{"compound": "Rb2Pu3Se6", "space_group": "C2/m", "method": "r²SCAN+rVV10", "ΔHf [eV/atom]": -1.76}
{"compound": "monoclinic CsInSb", "space_group": "C2/m", "method": "r²SCAN+rVV10", "ΔHf [eV/atom]": -0.55}